First-principles data

ZrCoGaAl4 (space group Pmm2) by r2SCAN meta-GGA => formation energy -0.48 eV/atom
HP-LaPdSn by r2SCAN meta-GGA => formation energy -0.98 eV/atom
potassium barium indium phosphide (KBaInP2) (space group Ima2, no. 46) by DFT (PBE) => formation energy -0.64 eV/atom
La4BiO4I (space group Cmmm, no. 65) by r2SCAN+rVV10 => formation energy -3.13 eV/atom
cesium silver iodide (Cs4AgI3) (space group Pm-3m, no. 221) by r2SCAN+rVV10 => formation energy -1.26 eV/atom
NiRuF6 (space group R-3) by r2SCAN+rVV10 => formation energy -2.11 eV/atom
cesium tungsten oxide (CsW8O24) (space group P-4m2, no. 115) by r2SCAN meta-GGA => formation energy -2.30 eV/atom
LiRhTiO4 (space group Pmc21), no spin by r2SCAN meta-GGA => formation energy -2.24 eV/atom
rubidium chromium hafnium fluoride (RbCrHfF7) (space group Cm, no. 8) by r2SCAN+U => formation energy -3.48 eV/atom
CoC2N2H8(C2O4) (space group C2/m, no. 12) by r2SCAN+rVV10 => formation energy -0.61 eV/atom
RaS·8H2O (space group P2, no. 3) by r2SCAN+rVV10 => formation energy -1.17 eV/atom
Y-Pt-Al compound Y3Pt4Al7 (space group Immm, no. 71) by DFT (PBE) => formation energy -0.99 eV/atom
CsCl-type LuPd by r2SCAN meta-GGA => formation energy -0.94 eV/atom
manganese zinc arsenide (Mn2ZnAs4) (space group Fd-3m, no. 227) by r2SCAN meta-GGA => formation energy -0.19 eV/atom
Fe4Co3Ga (space group Im-3m) by r2SCAN meta-GGA => formation energy -0.12 eV/atom
Sc2ClF5 (space group Imm2, no. 44) by r2SCAN+rVV10 => formation energy -3.96 eV/atom
inverse perovskite La3InN by r2SCAN meta-GGA => formation energy -1.04 eV/atom
CaCuSF (space group P4/nmm, no. 129) by r2SCAN meta-GGA => formation energy -2.29 eV/atom
iron cobalt ruthenium germanide (FeCoRuGe) (space group P2_1/m, no. 11) by r2SCAN meta-GGA => formation energy -0.15 eV/atom
strontium manganese oxide (SrMnO2) (space group Pnma, no. 62) by r2SCAN+U => formation energy -2.53 eV/atom
sodium cobalt oxide (NaCoO2) (space group I-42d, no. 122) by r2SCAN+U => formation energy -1.39 eV/atom
Fe4ZrN5 (space group I-4m2) by r2SCAN meta-GGA => formation energy -0.42 eV/atom
cesium chromium oxide (CsCrO2) (space group R-3m, no. 166) by r2SCAN+U => formation energy -1.81 eV/atom
Gd-Pd-Pb compound Gd2Pd2Pb (space group P4/mbm, no. 127) by r2SCAN meta-GGA => formation energy -0.85 eV/atom